Calculated properties

compound & symmetry & case & method & remark & E_vac − E_F [eV] & observed \\
\hline
C54 TiGe2 & Fddd & (100)-oriented surface, 5.0 Å slab & DFT (PBEsol) & - & 4.01 & - \\
hexagonal close-packed Pb & - & (10-10)-oriented surface, 9.0 Å slab & rev-vdW-DF2 & - & 4.05 & Pb (Fm-3m): work function 3.94 eV (contact potential) \\
CdCoIrSi & P4mm & (110)-oriented surface, 6.0 Å slab & DFT-LDA & doubtful & 4.79 & - \\
CuSi2P3 & P3m1 & (11-20)-oriented surface, 5.6 Å slab & DFT (PBE) & - & 5.12 & - \\
NiPtSi2 & - & film, in (010) orientation,, ~12 Å thick, indexed on the ordered crystal's axes, outermost Pt replaced by Pd & DFT (r2SCAN) & - & 4.34 & - \\
MnP-type CoP & - & (001)-oriented surface, 10.9 Å slab & DFT (PBEsol) & - & 5.07 & - \\
Pt3Te2 & I4/mmm & sheet, 4 layers & PBE+D3(BJ) & - & 3.76 & - \\
WNbSi4 & - & film, in (010) orientation,, ~12 Å thick ({001} of the parent tetragonal lattice), outermost Si replaced by Al & DFT (PBE) & - & 3.31 & - \\
Al3Cu2 & P-3m1 & (0001)-oriented surface, 5.0 Å slab & DFT (PBEsol) & - & 4.27 & - \\
Ga3Te2Se & - & Cl substituting for Te (site 4 of 4) in a sheet, 1 in 12 & PBEsol+D3 & doubtful: the k-mesh, or the interpolation on it, may be too coarse & 3.73 & - \\
In2SrP2 & P6_3/mmc & (11-20)-oriented surface, 6.1 Å slab & DFT (PBE) & - & 3.65 & - \\
Ga3AsSb2 & Imm2 & (010)-oriented surface, 6.3 Å slab & DFT (PBEsol) & doubtful & 4.78 & - \\
AlB2-type VB2 & P6/mmm & (11-20)-oriented surface, 6.0 Å slab & MS2 & - & 5.32 & VB2 (P6/mmm): work function 3.95 eV (thermionic constant term, thermionic emission) \\
InSbSe2Te & - & substitutional Sn on the Sb site in a sheet, dopant: Sn, 25% & HSEsol & doubtful & 5.46 & - \\
SnGeBi4Se8 & Cm & freestanding sheet, 2-layer & DFT-LDA & doubtful & 5.78 & - \\
AlInCu & - & film, in (110) orientation,, ≈9-Å-thick layer & DFT (PBE) & - & 4.41 & - \\
4Hb-TaSe2 & P6_3/mmc & freestanding sheet, layer count 1 & DFT-LDA & - & 4.92 & - \\
MnSe2 & Pa-3 & (001)-oriented surface, 5.8 Å slab & DFT (r2SCAN) & not the ground state & 4.81 & - \\
NbHfS4 & P2/m & freestanding sheet, 4-layer & rev-vdW-DF2 & - & 5.70 & - \\
211 MAX phase Zr2CAl & - & (10-10)-oriented surface, 8.5 Å slab & DFT (PBE) & - & 3.17 & - \\
MnSe & Fm-3m & (001) surface, 13.1 Å film & DFT (PBEsol) & not the ground state & 4.05 & - \\
NiZnSb & F-43m & (110) surface, 10.3 Å film & DFT (PBEsol) & - & 4.63 & - \\
B2 RuAl & Pm-3m & (110) surface, 4.2 Å film & DFT (PBEsol) & - & 4.82 & - \\
TaC & - & (001) film, about 11 Å thick, with V for the outermost Ta & DFT (r2SCAN) & - & 4.39 & - \\